Simulation summary

Compound; Symmetry; Functional; Result
LiErW2O8; P2/c; r2SCAN; "field gradient Vzz (Li) 0.10 ×10²¹ V/m²; field gradient's asymmetry (Li) 0.75; quadrupole coupling size (Li) 0.097 MHz; highest NQR line (Li) 0.053 MHz; field gradient Vzz (W) 23.7 ×10²¹ V/m²; field gradient's asymmetry (W) 0.96"
La2Au12Si7; P-3; r2SCAN; "field gradient Vzz (La) -2.41 ×10²¹ V/m²; field gradient's asymmetry (La) 0.00; quadrupole coupling size (La) 12.0 MHz; highest NQR line (La) 2.57 MHz"
SrAg3Ti4O12; Im-3; r2SCAN; "field gradient Vzz (Ag) -3.40 ×10²¹ V/m²; field gradient's asymmetry (Ag) 0.30; field gradient Vzz (Sr) 0.00 ×10²¹ V/m²; field gradient Vzz (Ti) -1.05 ×10²¹ V/m²; field gradient's asymmetry (Ti) 0.00; quadrupole coupling size (Ti) 6.29 MHz"
BaNi3As3; Pm-3n; r2SCAN; "field gradient Vzz (Ba) 0.00 ×10²¹ V/m²; field gradient Vzz (Ni) 2.04 ×10²¹ V/m²; field gradient's asymmetry (Ni) 0.00; quadrupole coupling size (Ni) 8.00 MHz; highest NQR line (Ni) 4.00 MHz; field gradient Vzz (As) 3.63 ×10²¹ V/m²"
CdRuTeO6; P-31c; r2SCAN; "field gradient Vzz (Te) 7.18 ×10²¹ V/m²; field gradient's asymmetry (Te) 0.89; field gradient Vzz (O) -11.8 ×10²¹ V/m²; field gradient's asymmetry (O) 0.64; quadrupole coupling size (O) 7.31 MHz; highest NQR line (O) 2.05 MHz"
BaNiIrGa; R3m; r2SCAN; "field gradient Vzz (Ba) -19.3 ×10²¹ V/m²; field gradient's asymmetry (Ba) 0.00; quadrupole coupling size (Ba) 110 MHz; highest NQR line (Ba) 55.1 MHz; field gradient Vzz (Ni) -2.91 ×10²¹ V/m²; field gradient's asymmetry (Ni) 0.00"
Ti6VZn5; Cmmm; r2SCAN; "field gradient Vzz (V) 1.02 ×10²¹ V/m²; field gradient's asymmetry (V) 0.82; quadrupole coupling size (V) 1.29 MHz; highest NQR line (V) 0.256 MHz"
PdGeS3; Cmc21; r2SCAN+rVV10; "field gradient Vzz (Ge) -1.27 ×10²¹ V/m²; field gradient's asymmetry (Ge) 0.56; quadrupole coupling size (Ge) 6.03 MHz; highest NQR line (Ge) 0.978 MHz"